Computed values

## CoIr in #99
r²SCAN results
remark: doubtful: it includes the strain energy of another functional's geometry
ΔE relative to the P4/nmm ordered structure (17% unlike pairs): 13.91 meV per atom